{"formula": "Cs2PtI4", "sg": "P4/mmm, no. 123", "xc": "r2SCAN+rVV10", "average volume per atom [Å3/atom]": 48.7}